First-principles data

[DFT-PBE] MgZn2Te3 in Pmm2, No. 25, V_Mg[0] defect, 24-atom simulation cell (remark: doubtful: the moment doesn't fit the electron count, so bands are partly filled on this k-mesh): total spin magnetic moment of the cell = 0.619 Bohr magnetons, largest atomic spin magnetic moment = 0.080 Bohr magnetons
[DFT-PBEsol] AlGaN2 in P3m1, Zn substituting for Ga, 1 in 9 (remark: doubtful: the moment doesn't fit the electron count, so bands are partly filled on this k-mesh): total spin magnetic moment of the cell = 0.832 Bohr magnetons, largest atomic spin magnetic moment = 0.106 Bohr magnetons
[DFT-PBEsol] hexagonal InGaO3 in P63/mmc, No. 194, V_Ga[0] defect, 30-atom simulation cell: total spin magnetic moment of the cell = 2.999 Bohr magnetons, largest atomic spin magnetic moment = 0.424 Bohr magnetons
[DFT-PBE] B20 osmium monosilicide, Si_Os[0] defect, 32-atom simulation cell (remark: doubtful: the moment doesn't fit the electron count, so bands are partly filled on this k-mesh): total spin magnetic moment of the cell = 0.934 Bohr magnetons, largest atomic spin magnetic moment = 0.083 Bohr magnetons
[DFT (LDA)] GaAlP2 in P3m1, No. 156, V_Ga[0] defect, 36-atom simulation cell: total spin magnetic moment of the cell = 1.074 Bohr magnetons, largest atomic spin magnetic moment = 0.365 Bohr magnetons
[DFT-PBE] Zn2STe in P-4m2, No. 115, V_Zn[0] defect, 32-atom simulation cell (remark: doubtful): total spin magnetic moment of the cell = 0.165 Bohr magnetons, largest atomic spin magnetic moment = 0.033 Bohr magnetons
[DFT-PBE] WMo3S6Se2 in P-6m2, No. 187, V_Mo[0] defect (site 2 of 2), 36-atom simulation cell (remark: doubtful: the moment doesn't fit the electron count, so bands are partly filled on this k-mesh): total spin magnetic moment of the cell = 0.915 Bohr magnetons, largest atomic spin magnetic moment = 0.171 Bohr magnetons
[DFT-r2SCAN] dolomite CaMgC2O6, V_Mg[0] defect, 40-atom simulation cell: total spin magnetic moment of the cell = 2 Bohr magnetons, largest atomic spin magnetic moment = 0.155 Bohr magnetons
[PBE+rVV10L] TiGe3Si2N8 in Pm, No. 6, C_N defect (site 2 of 8), substitution level 1/24: total spin magnetic moment of the cell = 1 Bohr magnetons, largest atomic spin magnetic moment = 0.312 Bohr magnetons
[DFT-PBE] CdZn2O3 in P3m1, neutral Cd vacancy, 24-atom cell: total spin magnetic moment of the cell = 1.969 Bohr magnetons, largest atomic spin magnetic moment = 0.355 Bohr magnetons
[DFT-PBEsol] MgCdZnO3 in Cm, No. 8, Ag_Cd defect (site 1 of 2), doped with 25% silver: total spin magnetic moment of the cell = 1 Bohr magnetons, largest atomic spin magnetic moment = 0.306 Bohr magnetons
[DFT-PBEsol] Zn6SSe4Te in P3m1, No. 156, F_i[0] defect, 36-atom simulation cell (remark: doubtful: the moment doesn't fit the electron count, so bands are partly filled on this k-mesh): total spin magnetic moment of the cell = 0.556 Bohr magnetons, largest atomic spin magnetic moment = 0.089 Bohr magnetons